formula, space group, case, theory, result
CoNi5Al, I4mm, -, DFT-r2SCAN, D(E) averaged from about 0.2 eV below to about 0.2 eV above E_F 0.977 states/eV per atom; DOS spin polarization near E_F -66.22 %; largest local magnetic moment (spin contribution) 1.952 Bohr magnetons
Pd3Pt2Si4, P3m1, at 5 GPa, HISS, D(E) averaged from about 0.2 eV below to about 0.2 eV above E_F 0.234 states/eV per atom
InNTi2, P6_3/mmc, "-2.4% uniaxial strain along [1-100], other dimensions held", DFT-r2SCAN, D(E) averaged from about 0.2 eV below to about 0.2 eV above E_F 0.480 states/eV per atom; E_strain 7.672 meV/atom; tension-positive uniaxial stress -7.301 GPa
GaNiO3, P6_3/mmc, -, DFT-r2SCAN, D(E) averaged from about 0.2 eV below to about 0.2 eV above E_F 0.251 states/eV per atom; DOS spin polarization near E_F 100 %; largest local magnetic moment (spin contribution) 1.022 Bohr magnetons
PdPt7, Fm-3m, +1.5% biaxial strain in the (001) plane, DFT-r2SCAN, "D(E) averaged from about 0.2 eV below to about 0.2 eV above E_F 1.844 states/eV per atom; E_strain 4.420 meV/atom; average in-plane normal stress (+ tensile, − compressive) 2.845 GPa"
HfN4RuTiZr, P2/m, +4.5% biaxial strain in the (001) plane, DFT-PBEsol, "D(E) averaged from about 0.2 eV below to about 0.2 eV above E_F 0.742 states/eV per atom; E_strain 49.67 meV/atom; average in-plane normal stress (+ tensile, − compressive) 16.70 GPa"
LaMoN2, R-3m, -, DFT-r2SCAN, D(E) averaged from about 0.2 eV below to about 0.2 eV above E_F 0.555 states/eV per atom; mean Fermi speed 3.326 10⁵ m/s
AlBaCoZn, R3m, -, DFT-HSE06, D(E) averaged from about 0.2 eV below to about 0.2 eV above E_F 0.611 states/eV per atom
1T-tantalum(IV) sulfide, -, +2% uniaxial strain along [11-20], DFT-PBEsol, D(E) averaged from about 0.2 eV below to about 0.2 eV above E_F 0.541 states/eV per atom; mean Fermi speed 5.042 10⁵ m/s
Pd2V, Immm, +1% biaxial strain in the (010) plane, r2SCAN+SOC, D(E) averaged from about 0.2 eV below to about 0.2 eV above E_F 0.824 states/eV per atom; mean Fermi speed 3.972 10⁵ m/s
CaNiSi2, P63/mmc, -, DFT-HSE06, D(E) averaged from about 0.2 eV below to about 0.2 eV above E_F 0.246 states/eV per atom
Nb3W3Zr2, Immm, +3.6% shear strain between [100] and [001], BEEF-vdW, D(E) averaged from about 0.2 eV below to about 0.2 eV above E_F 1.069 states/eV per atom
Ta7In, Cmmm, at 3 GPa, BLYP, D(E) averaged from about 0.2 eV below to about 0.2 eV above E_F 0.782 states/eV per atom
CaCo4Ge4La, P4/mmm, -, DFT-r2SCAN, D(E) averaged from about 0.2 eV below to about 0.2 eV above E_F 0.600 states/eV per atom; Voigt–Reuss–Hill shear modulus 68.59 GPa; VRH Young's modulus 170.5 GPa; elastic tensor component C11 212.1 GPa; elastic tensor component C12 64.81 GPa; elastic tensor component C13 78.78 GPa
ZrIrSi, P-62m, -, DFT-r2SCAN, D(E) averaged from about 0.2 eV below to about 0.2 eV above E_F 0.431 states/eV per atom
Hf2C, P-3m1, on the lattice of Ta2C, DFT-r2SCAN, D(E) averaged from about 0.2 eV below to about 0.2 eV above E_F 0.486 states/eV per atom; mean Fermi speed 3.894 10⁵ m/s; Voigt–Reuss–Hill shear modulus 112.5 GPa; VRH Young's modulus 295.1 GPa; elastic tensor component C11 513.9 GPa; elastic tensor component C12 133.2 GPa